Calculated properties

Na₂PdC₂ in P3̄m1, for T = 300 K | r²SCAN | percentage contribution of four-phonon processes to the scattering of heat-carrying phonons 9 | coherences' conductivity κC as a percentage of total lattice thermal conductivity 4
K₂Sn(OH)₆ in R3̄, for T = 300 K | r²SCAN | percentage contribution of four-phonon processes to the scattering of heat-carrying phonons 10 | coherences' conductivity κC as a percentage of total lattice thermal conductivity 10